First-principles data

We ran MACE-MPA-0 (machine-learned potential) on cubic PtMg2 in Fm-3m, #225 and found that its cell volume per atom is 20.4 A^3/atom.

We ran PBE+D3(BJ) on a sheet of InSb3Te6 and found that its theoretical direct band gap is 0.741 eV.

We ran DFT (PBE) on trigonal ZnSnN2 in P3m1, #156 and found that its mass density is 6.256 g/cm3, its mean distance to the closest neighbouring atom is 2.065 Å, its a-axis length is 3.424 Å, its c-axis lattice parameter is 5.544 Å and its average distance from the Sn site to its first coordination shell is 2.039 Å.

We ran rev-vdW-DF2 on WO3 in Pm-3m and found that its transverse elastic wave velocity in the polycrystal is 4.321 km/s and its Debye temperature from elastic wave velocities is 598.0 K. Experiment gives WO3 (phase not stated) a Debye temperature of 380 K (1 to 55 K, calorimetric, heat capacity).